First-principles data

crystal & symmetry & system & method & remark & result \\
\hline
Fe₃Te₄ & R-3 & point defect P(Te) (3-fold site), 1 in 16 & PET-OMat-S (machine-learned potential) & - & energy of substitution 0.10 eV \\
Mg₄S₁₀SeTe & P-1 & - & DFT (r2SCAN) & doubtful: the cell and its end members may not have kept one structure & ΔE_mix vs. C2/c Mg₂TeS₅ and C2/c Mg₂SeS₅ -1.526 meV per atom \\
ClCs₅F₄ & C2/m & - & DFT (r2SCAN) & doubtful & hole eff. mass (directional harmonic avg.) 5.417 m_0 \\
As₂Li₂Th & P-3m1 & - & hybrid DFT (HSE06) & - & theoretical largest gap near EF 1.482 eV; theoretical energy gap between occupied and unoccupied states 1.482 eV \\
Ir₂Mg₂Sr & - & (100) thin film, about 11 Å thick (on the ordered crystal's own axes), with Ru for the outermost Ir & HISS & - & highest spin magnetic moment among all atomic sites 1.561 Bohr magnetons \\
ordered Rb₀.₄Na₀.₆Br(0 1 0) slab & C2/m & 4.5 Å film & DFT (r2SCAN) & - & surface energy per unit area 0.18 J/m^2 \\
MoTa₇ & - & (100) thin film, about 9 Å thick ({110} on the underlying cubic axes), with Mn for the outermost Mo & DFT-PBEsol & - & theoretical band gap Eg 0.00 eV \\
Ni₂PdPt(11-20) slab & R3m & 4.0 Å film & hybrid DFT (HSE06) & - & mean density of states in a window of roughly ±0.2 eV centred on EF 0.332 states/eV per atom; spin polarization near the Fermi level -11.64 %; highest spin magnetic moment among all atomic sites 1.421 Bohr magnetons \\
InHf3Zr2N4 & Cm & - & DFT-PBEsol & - & ΔHf -1.01 eV atom⁻¹ \\
KC₂N₅H₄O₆ & P1 & - & SevenNet-l3i5+D3(BJ) (machine-learned potential) & doubtful: it relaxed to a cell whose proportions differ from the given one's by over 8% & ΔHf -0.56 eV atom⁻¹ \\
LaYNiCu & Amm2 & - & r²SCAN+rVV10 & - & ΔHf -0.24 eV atom⁻¹ \\
AgCaGe₂(0 1 0) slab & P2₁/m & 4.2 Å film & HISS & doubtful: it includes the strain energy of another functional's geometry & surface energy per unit area 0.85 J/m^2 \\